pyridine adsorbed on fluorinated anatase TiO2(001), with 4.7 terminal F per nm² (molecular adsorption, coverage 0.78 nm⁻²) was studied in r²SCAN+rVV10 (remark: the real surface's reconstruction is left out), where its total Bader charge summed over the adsorbate atoms, net of nuclear charge equals 0.17 e and its E_vac(after adsorption) − E_vac(before adsorption) equals -1.48 eV.
Within rev-vdW-DF2, Zr(CH3CH(CH2)CH3)Cl3 adsorbed on Al-terminated D023-ZrAl3(110) is found to have a q_Bader(ads) of -1.56 e, a ΔΦ (after minus before adsorption) at one adsorbate per 1.47 nm² of -0.08 eV and a highest-frequency harmonic mode of the adsorbate of 2997 cm⁻¹.
Within rev-vdW-DF2, Ta(CH3O)4* on Al3Ta(110) (Al-terminated) with 10.8 O per nm² pre-adsorbed (slab cell with a surface area of 1.4 nm²) (remark: the surface itself rearranges; the layer rearranges into a lower form than its reference; the layer has a lower arrangement that the search missed) is found to have a q_Bader(ads) of -1.41 e, an adsorption-induced work function shift Δφ of -1.68 eV and a highest-frequency harmonic mode of the adsorbate of 3038 cm⁻¹.
Within rev-vdW-DF2, Si2H6 on Co/Si-terminated CoSi(100) with 3.2 Me-amd nm⁻² preadsorbed (1.56 nm² cell, Me-amd: N,N'-dimethylacetamidinate) (remark: it may split as it lands; the layer has a lower arrangement that the search missed) is found to have a q_Bader(ads) of -0.23 e, an adsorption-induced work function shift Δφ of 0.22 eV and a highest-frequency harmonic mode of the adsorbate of 2198 cm⁻¹.
Within rev-vdW-DF2, H2O on acac-precovered Ru(0001) (2.5 acac/nm²) (1.59 nm² cell, acac: acetylacetonate) is found to have a q_Bader(ads) of 0.10 e, an adsorption-induced work function shift Δφ of -0.05 eV and a highest-frequency harmonic mode of the adsorbate of 3344 cm⁻¹.
atomic nitrogen adsorbed on Al-terminated NiAl(100) was studied in rev-vdW-DF2, where its q_Bader(ads) equals -2.29 e, its ΔΦ (after minus before adsorption) at one adsorbate per 1.0 nm² equals -0.09 eV and its highest-frequency harmonic mode of the adsorbate equals 411 cm⁻¹.
Rh(CH2CHCHCH) adsorbed on Rh(100) was studied in rev-vdW-DF2, where its q_Bader(ads) equals -0.21 e, its ΔΦ (after minus before adsorption) at one adsorbate per 1.16 nm² equals -0.71 eV and its highest-frequency harmonic mode of the adsorbate equals 3079 cm⁻¹.
CF2 adsorbed on fluorinated monoclinic ZrO2(001), with 7.5 bridging F per nm² (coverage 0.93 per nm², intact) was studied in r²SCAN+rVV10, where its total Bader charge summed over the adsorbate atoms, net of nuclear charge equals 0.03 e and its E_vac(after adsorption) − E_vac(before adsorption) equals 0.25 eV.